{"compound": "Cu3Se2O6I2", "space_group": "C2/m", "method": "HSE06 hybrid DFT", "maximum absolute site-projected moment within Cu spheres [Bohr magnetons]": 0.71}